Calculated properties

orthorhombic RbBi2F7 in Pmmn, orthorhombic / r2SCAN+rVV10 / magnetic moment: 0.00 μB/atom
tetragonal RuGa3 in P42/mnm, tetragonal, start: r²SCAN / G0W0 from r2SCAN / least direct gap by G0W0 from r2SCAN: 1.09 eV / excess of the least direct gap over the band gap by G0W0 from r2SCAN: 0.39 eV